Simulation summary

At the r2SCAN+SOC level, a 2D sheet of monoclinic ReMo₂SSe₅ in Cm, monoclinic (2 monolayers) shows a DOS near EF (about ±0.2 eV) of 0.566 states/eV per atom.